Calculated properties

| crystal | system | theory | remark | result |
|---|---|---|---|---|
| body-centred cubic tungsten (110) substrate with a thin melt-quenched SiC coating | surface cell of 114 Å², layer of 44 atoms/nm², ensemble average over 2 samples | LAK + Boltzmann transport | the same calculation in r2SCAN missed its lab check; a learned potential made the layer | fraction of drift momentum lost in surface scattering, 1 - p (0 if specular) 0.643; thickness-normalized surface resistivity contribution, Δρ·t per surface, thick film, current-direction average 10.50 μΩ cm nm; thickness-normalized surface resistivity contribution, Δρ·t per surface, thick film, [001] current direction 14.59 μΩ cm nm; thickness-normalized surface resistivity contribution, Δρ·t per surface, thick film, [1-10] current direction 6.38 μΩ cm nm |
| hcp Ru(0001) under a monolayer of hexagonal BN | 101 Å² surface cell | LAK + Boltzmann transport | the same calculation in r2SCAN missed its lab check | fraction of drift momentum lost in surface scattering, 1 - p (0 if specular) 0.039; one surface's contribution to (ρ − ρ0)d in a thick film 0.28 μΩ cm nm |
| L12 Al3Lu(111) under a thin melt-quenched SiO2 layer | layer of 40 atoms per nm², mean of 2 samples, 120 Å² surface cell | PBEsol + Boltzmann transport | the same calculation in r2SCAN missed its lab check on pure metals; a learned potential made the layer | fraction of drift momentum lost in surface scattering, 1 - p (0 if specular) 0.805; one surface's contribution to (ρ − ρ0)d in a thick film 17.05 μΩ cm nm |
| CsCl-type RuAl(110) under a thin melt-quenched SiO2 layer | layer of 39 atoms per nm², mean of 2 samples, 101 Å² surface cell | LAK + Boltzmann transport | the same calculation in r2SCAN missed its lab check on pure metals; a learned potential made the layer | fraction of drift momentum lost in surface scattering, 1 - p (0 if specular) 0.738; thickness-normalized surface resistivity contribution, Δρ·t per surface, thick film, current-direction average 8.08 μΩ cm nm; thickness-normalized surface resistivity contribution, Δρ·t per surface, thick film, [001] current direction 4.35 μΩ cm nm; thickness-normalized surface resistivity contribution, Δρ·t per surface, thick film, [1-10] current direction 11.81 μΩ cm nm |
| H-adsorbed bcc Mo(111), 1 H atom per simulation cell | surface unit cell of area 155 Å² | PBEsol + Boltzmann transport | the same calculation in r2SCAN missed its lab check | fraction of drift momentum lost in surface scattering, 1 - p (0 if specular) 0.945; one surface's contribution to (ρ − ρ0)d in a thick film 10.64 μΩ cm nm; cross section for diffuse scattering per defect -1.6 Å²; rise in ρd above the clean-surface value, normalised to one defect per nm² -0.18 μΩ cm nm |
| fcc Rh(100) with one surface Rh vacancy per cell | 116 Å² surface cell | r²SCAN + Boltzmann transport | this method missed its lab check | fraction of drift momentum lost in surface scattering, 1 - p (0 if specular) 0.635; one surface's contribution to (ρ − ρ0)d in a thick film 4.23 μΩ cm nm; cross section for diffuse scattering per defect 26.1 Å²; rise in ρd above the clean-surface value, normalised to one defect per nm² 1.74 μΩ cm nm |
| fcc Cu(111) with an O coverage of 12.4 atoms/nm², randomly deposited and annealed | arithmetic mean, n = 2 samples, simulation cell 89 Å² in area | r²SCAN + Boltzmann transport | this method missed its lab check; some of the deposited atoms didn't stay | fraction of drift momentum lost in surface scattering, 1 - p (0 if specular) 0.741; one surface's contribution to (ρ − ρ0)d in a thick film 8.64 μΩ cm nm |
| fcc Rh(111) under a monolayer of hexagonal BN | surface unit cell of area 100 Å² | LAK + Boltzmann transport | the same calculation in r2SCAN missed its lab check | fraction of drift momentum lost in surface scattering, 1 - p (0 if specular) 0.670; one surface's contribution to (ρ − ρ0)d in a thick film 3.47 μΩ cm nm |
| fcc Ir(100) with an O coverage of 7.6 atoms/nm², randomly deposited and annealed | arithmetic mean, n = 2 samples, simulation cell 118 Å² in area | LAK + Boltzmann transport | the same calculation in r2SCAN missed its lab check | fraction of drift momentum lost in surface scattering, 1 - p (0 if specular) 0.705; one surface's contribution to (ρ − ρ0)d in a thick film 5.29 μΩ cm nm |
| Si-terminated fluorite NiSi2(111) with one adsorbed Al atom per cell | cut with its top layer 0.78 Å above the next (Ni) layer, 151 Å² surface cell | LAK + Boltzmann transport | the same calculation in r2SCAN missed its lab check on pure metals | fraction of drift momentum lost in surface scattering, 1 - p (0 if specular) 0.567; one surface's contribution to (ρ − ρ0)d in a thick film 17.77 μΩ cm nm; cross section for diffuse scattering per defect 8.6 Å²; rise in ρd above the clean-surface value, normalised to one defect per nm² 2.69 μΩ cm nm |
| Si-terminated C54 TiSi2(011) with a flat, clean surface | cut with its top layer 1.04 Å above the next (Si) layer, primitive surface cell, with a the shortest axis and c the longest | LAK + Boltzmann transport | the same calculation in r2SCAN missed its lab check on pure metals | fraction of drift momentum lost in surface scattering, 1 - p (0 if specular) 0.335; thickness-normalized surface resistivity contribution, Δρ·t per surface, thick film, current-direction average 8.05 μΩ cm nm; thickness-normalized surface resistivity contribution, Δρ·t per surface, thick film, [100] current direction 4.42 μΩ cm nm; thickness-normalized surface resistivity contribution, Δρ·t per surface, thick film, [01-1] current direction 11.65 μΩ cm nm; degree of diffuse electron scattering 1 - p without relaxation (0 when purely specular) 0.303; surface-scattering contribution to the resistivity–thickness product per surface, thick-film limit, for fully diffuse scattering (p = 0) 24.04 μΩ cm nm |
| bcc W(110) under a thin melt-quenched SiO2 layer deposited with about 4 extra O atoms per nm² | surface cell of 114 Å², layer of 44 atoms/nm², ensemble average over 2 samples | r²SCAN + Boltzmann transport | this method missed its lab check; a learned potential made the layer | fraction of drift momentum lost in surface scattering, 1 - p (0 if specular) 0.621; thickness-normalized surface resistivity contribution, Δρ·t per surface, thick film, current-direction average 9.03 μΩ cm nm; thickness-normalized surface resistivity contribution, Δρ·t per surface, thick film, [001] current direction 11.70 μΩ cm nm; thickness-normalized surface resistivity contribution, Δρ·t per surface, thick film, [1-10] current direction 6.36 μΩ cm nm |
| fcc Ag(111) with an O coverage of 4.3 atoms/nm², randomly deposited and annealed | arithmetic mean, n = 2 samples, simulation cell 117 Å² in area | r²SCAN + Boltzmann transport | this method missed its lab check; some of the deposited atoms didn't stay | fraction of drift momentum lost in surface scattering, 1 - p (0 if specular) 0.694; one surface's contribution to (ρ − ρ0)d in a thick film 10.67 μΩ cm nm |
| CsCl-type ScAl(110) roughened by a half-monolayer strip of its own atoms between two straight steps | step edges separated by terraces of approximately 14.3 Å, cell area in the surface plane 96 Å² | LAK + Boltzmann transport | the same calculation in r2SCAN missed its lab check on pure metals; the bare face reconstructs in a wider cell | fraction of drift momentum lost in surface scattering, 1 - p (0 if specular) 0.379; thickness-normalized surface resistivity contribution, Δρ·t per surface, thick film, current-direction average 14.57 μΩ cm nm; thick-film resistivity increase times thickness per surface for current along [001], parallel to the steps 3.97 μΩ cm nm; single-surface contribution to Δρ·d in a thick film with [1-10] current transverse to the steps 24.91 μΩ cm nm |
| atomically smooth, adsorbate-free PtSi(010) with the MnP structure | (1×1) surface cell | LAK + Boltzmann transport | the same calculation in r2SCAN missed its lab check on pure metals | fraction of drift momentum lost in surface scattering, 1 - p (0 if specular) 0.311; thickness-normalized surface resistivity contribution, Δρ·t per surface, thick film, current-direction average 8.92 μΩ cm nm; thickness-normalized surface resistivity contribution, Δρ·t per surface, thick film, [100] current direction 11.22 μΩ cm nm; thickness-normalized surface resistivity contribution, Δρ·t per surface, thick film, [001] current direction 6.61 μΩ cm nm; degree of diffuse electron scattering 1 - p without relaxation (0 when purely specular) 0.301; surface-scattering contribution to the resistivity–thickness product per surface, thick-film limit, for fully diffuse scattering (p = 0) 28.65 μΩ cm nm |
| OsAl(110) surface (CsCl prototype) with one carbon adatom per simulation cell | surface unit cell of area 102 Å² | PBEsol + Boltzmann transport | the same calculation in r2SCAN missed its lab check on pure metals; the bare face reconstructs in this cell | fraction of drift momentum lost in surface scattering, 1 - p (0 if specular) 0.671; thickness-normalized surface resistivity contribution, Δρ·t per surface, thick film, current-direction average 7.28 μΩ cm nm; thickness-normalized surface resistivity contribution, Δρ·t per surface, thick film, [001] current direction 3.51 μΩ cm nm; thickness-normalized surface resistivity contribution, Δρ·t per surface, thick film, [1-10] current direction 11.08 μΩ cm nm; cross section for diffuse scattering per defect 9.5 Å²; rise in ρd above the clean-surface value, normalised to one defect per nm² 1.03 μΩ cm nm |
| Al-terminated θ-CuAl2(001) with 16.0 O atoms per nm², deposited at random and annealed | mean of 2 samples, 144 Å² surface cell | r²SCAN + Boltzmann transport | this method missed its lab check on pure metals | fraction of drift momentum lost in surface scattering, 1 - p (0 if specular) 0.807; one surface's contribution to (ρ − ρ0)d in a thick film 16.06 μΩ cm nm |
| atomically smooth, adsorbate-free NiSi(010) with the MnP structure | surface unit cell of area 114 Å² | r²SCAN + Boltzmann transport | this method missed its lab check on pure metals | fraction of drift momentum lost in surface scattering, 1 - p (0 if specular) 0.393; thickness-normalized surface resistivity contribution, Δρ·t per surface, thick film, current-direction average 8.53 μΩ cm nm; thickness-normalized surface resistivity contribution, Δρ·t per surface, thick film, [100] current direction 5.07 μΩ cm nm; thickness-normalized surface resistivity contribution, Δρ·t per surface, thick film, [001] current direction 11.98 μΩ cm nm; degree of diffuse electron scattering 1 - p without relaxation (0 when purely specular) 0.332; surface-scattering contribution to the resistivity–thickness product per surface, thick-film limit, for fully diffuse scattering (p = 0) 21.69 μΩ cm nm |
| CsCl-structure NiAl(111) (Al-terminated) with one C_ads per cell | surface unit cell of area 128 Å² | r²SCAN + Boltzmann transport | this method missed its lab check on pure metals | fraction of drift momentum lost in surface scattering, 1 - p (0 if specular) 0.840; one surface's contribution to (ρ − ρ0)d in a thick film 13.26 μΩ cm nm; cross section for diffuse scattering per defect 8.3 Å²; rise in ρd above the clean-surface value, normalised to one defect per nm² 1.30 μΩ cm nm |
| N-adsorbed bcc W(100), 1 N atom per simulation cell | surface unit cell of area 161 Å² | LAK + Boltzmann transport | the same calculation in r2SCAN missed its lab check; the bare face reconstructs in this cell | fraction of drift momentum lost in surface scattering, 1 - p (0 if specular) 0.638; one surface's contribution to (ρ − ρ0)d in a thick film 14.63 μΩ cm nm; cross section for diffuse scattering per defect 44.4 Å²; rise in ρd above the clean-surface value, normalised to one defect per nm² 10.17 μΩ cm nm |
| CsCl-type RuAl(110) with an ordered adlayer of one H atom per primitive surface cell | (1×1) surface cell | LAK + Boltzmann transport | the same calculation in r2SCAN missed its lab check on pure metals; the layer's order was imposed; the layer has no moiré or disorder to scatter from | fraction of drift momentum lost in surface scattering, 1 - p (0 if specular) 0.426; thickness-normalized surface resistivity contribution, Δρ·t per surface, thick film, current-direction average 4.66 μΩ cm nm; thickness-normalized surface resistivity contribution, Δρ·t per surface, thick film, [001] current direction 0.38 μΩ cm nm; thickness-normalized surface resistivity contribution, Δρ·t per surface, thick film, [1-10] current direction 9.02 μΩ cm nm |
| CsCl-type RuSi(110) roughened by a half-monolayer strip of its own atoms between two straight steps | step edges separated by terraces of approximately 12.4 Å, cell area in the surface plane 72 Å² | r²SCAN + Boltzmann transport | this method missed its lab check on pure metals | fraction of drift momentum lost in surface scattering, 1 - p (0 if specular) 0.462; thickness-normalized surface resistivity contribution, Δρ·t per surface, thick film, current-direction average 15.16 μΩ cm nm; thick-film resistivity increase times thickness per surface for current along [001], parallel to the steps 9.24 μΩ cm nm; single-surface contribution to Δρ·d in a thick film with [1-10] current transverse to the steps 20.90 μΩ cm nm |
| hcp ruthenium (11-20) surface with 16.3 oxygen atoms per square nanometer, deposited at random sites and annealed | arithmetic mean, n = 2 samples, simulation cell 80 Å² in area | PBEsol + Boltzmann transport | the same calculation in r2SCAN missed its lab check | fraction of drift momentum lost in surface scattering, 1 - p (0 if specular) 0.782; thickness-normalized surface resistivity contribution, Δρ·t per surface, thick film, current-direction average 6.05 μΩ cm nm; thickness-normalized surface resistivity contribution, Δρ·t per surface, thick film, [0001] current direction 3.50 μΩ cm nm; thickness-normalized surface resistivity contribution, Δρ·t per surface, thick film, [1-100] current direction 8.60 μΩ cm nm |
| CsCl-type RhAl(110) under a thin melt-quenched SiO2 layer deposited with about 4 extra O atoms per nm² | surface cell of 100 Å², layer of 43 atoms/nm², ensemble average over 2 samples | PBEsol + Boltzmann transport | the same calculation in r2SCAN missed its lab check on pure metals; a learned potential made the layer; a wider cell would probably scatter more | fraction of drift momentum lost in surface scattering, 1 - p (0 if specular) 0.283; thickness-normalized surface resistivity contribution, Δρ·t per surface, thick film, current-direction average 7.83 μΩ cm nm; thickness-normalized surface resistivity contribution, Δρ·t per surface, thick film, [001] current direction 8.90 μΩ cm nm; thickness-normalized surface resistivity contribution, Δρ·t per surface, thick film, [1-10] current direction 6.73 μΩ cm nm |
| fcc Al(111) with a N coverage of 8.1 atoms/nm², randomly deposited and annealed | arithmetic mean, n = 2 samples, simulation cell 111 Å² in area | PBEsol + Boltzmann transport | the same calculation in r2SCAN missed its lab check | fraction of drift momentum lost in surface scattering, 1 - p (0 if specular) 0.848; one surface's contribution to (ρ − ρ0)d in a thick film 7.57 μΩ cm nm |
| clean, flat Si-terminated B20-CoSi(201) surface | termination whose next layer down is (Si) at a depth of 0.37 Å, minimal surface unit cell | r²SCAN + Boltzmann transport | this method missed its lab check on pure metals; leaves out conduction by topological surface states; a lower electronic state was found but not used | fraction of drift momentum lost in surface scattering, 1 - p (0 if specular) 0.280; thickness-normalized surface resistivity contribution, Δρ·t per surface, thick film, current-direction average 58.24 μΩ cm nm; thickness-normalized surface resistivity contribution, Δρ·t per surface, thick film, [010] current direction 32.99 μΩ cm nm; thickness-normalized surface resistivity contribution, Δρ·t per surface, thick film, [10-2] current direction 83.28 μΩ cm nm; degree of diffuse electron scattering 1 - p without relaxation (0 when purely specular) 0.262; surface-scattering contribution to the resistivity–thickness product per surface, thick-film limit, for fully diffuse scattering (p = 0) 207.92 μΩ cm nm |
| Pnma Rh2Si(010) with a flat, clean surface | 80 Å² surface cell | r²SCAN + Boltzmann transport | this method missed its lab check on pure metals | fraction of drift momentum lost in surface scattering, 1 - p (0 if specular) 0.442; thickness-normalized surface resistivity contribution, Δρ·t per surface, thick film, current-direction average 10.39 μΩ cm nm; thickness-normalized surface resistivity contribution, Δρ·t per surface, thick film, [100] current direction 14.69 μΩ cm nm; thickness-normalized surface resistivity contribution, Δρ·t per surface, thick film, [001] current direction 6.09 μΩ cm nm; degree of diffuse electron scattering 1 - p without relaxation (0 when purely specular) 0.473; surface-scattering contribution to the resistivity–thickness product per surface, thick-film limit, for fully diffuse scattering (p = 0) 23.51 μΩ cm nm |
| CsCl-type RhAl(110) exposed to 8.0 fluorine atoms per nm², deposited randomly, post-deposition annealed | arithmetic mean, n = 2 samples, simulation cell 100 Å² in area | LAK + Boltzmann transport | the same calculation in r2SCAN missed its lab check on pure metals; a wider cell would probably scatter more | fraction of drift momentum lost in surface scattering, 1 - p (0 if specular) 0.381; thickness-normalized surface resistivity contribution, Δρ·t per surface, thick film, current-direction average 11.17 μΩ cm nm; thickness-normalized surface resistivity contribution, Δρ·t per surface, thick film, [001] current direction 13.24 μΩ cm nm; thickness-normalized surface resistivity contribution, Δρ·t per surface, thick film, [1-10] current direction 9.22 μΩ cm nm |
| CsCl-type IrAl(110) with 7.9 O atoms per nm², deposited at random and annealed | mean of 2 samples, 101 Å² surface cell | PBEsol with spin–orbit coupling + Boltzmann transport | the same calculation in r2SCAN missed its lab check on pure metals; a wider cell would probably scatter more | fraction of drift momentum lost in surface scattering, 1 - p (0 if specular) 0.408; thickness-normalized surface resistivity contribution, Δρ·t per surface, thick film, current-direction average 17.71 μΩ cm nm; thickness-normalized surface resistivity contribution, Δρ·t per surface, thick film, [001] current direction 14.48 μΩ cm nm; thickness-normalized surface resistivity contribution, Δρ·t per surface, thick film, [1-10] current direction 20.82 μΩ cm nm |
| Si-terminated fluorite NiSi2(111) under a thin melt-quenched Ru layer | overlayer of 30 atoms/nm², averaged over 2 samples, substrate cut with its top layer 0.78 Å above the next (Ni) layer, surface cell area 151 Å² | PBEsol + Boltzmann transport | the same calculation in r2SCAN missed its lab check on pure metals; a learned potential made the layer; so thin a layer can crystallize, which makes the result depend on the cell | fraction of drift momentum lost in surface scattering, 1 - p (0 if specular) 0.740; one surface's contribution to (ρ − ρ0)d in a thick film 20.97 μΩ cm nm |
| I4/mmm Al4Ca(100) with a flat, clean surface | (1×1) surface cell | LAK + Boltzmann transport | the same calculation in r2SCAN missed its lab check on pure metals | fraction of drift momentum lost in surface scattering, 1 - p (0 if specular) 0.280; thickness-normalized surface resistivity contribution, Δρ·t per surface, thick film, current-direction average 16.81 μΩ cm nm; thickness-normalized surface resistivity contribution, Δρ·t per surface, thick film, [010] current direction 10.43 μΩ cm nm; thickness-normalized surface resistivity contribution, Δρ·t per surface, thick film, [001] current direction 23.21 μΩ cm nm; degree of diffuse electron scattering 1 - p without relaxation (0 when purely specular) 0.262; surface-scattering contribution to the resistivity–thickness product per surface, thick-film limit, for fully diffuse scattering (p = 0) 60.03 μΩ cm nm |
| Pd/Si-terminated Fe2P-type Pd2Si(0001) under a thin melt-quenched TiN layer | layer of 44 atoms per nm², mean of 2 samples, cut with its top layer 1.75 Å above the next (Pd/Si) layer, termination variant 1, 145 Å² surface cell | LAK + Boltzmann transport | the same calculation in r2SCAN missed its lab check on pure metals; a learned potential made the layer; so thin a layer can crystallize, which makes the result depend on the cell | fraction of drift momentum lost in surface scattering, 1 - p (0 if specular) 0.811; one surface's contribution to (ρ − ρ0)d in a thick film 38.98 μΩ cm nm |